DFT results

TiHfMg2N4 [P2/m, no. 10], +0.5% axial strain in the [001] direction; B3PW91; theoretical smallest direct gap: 2.002 eV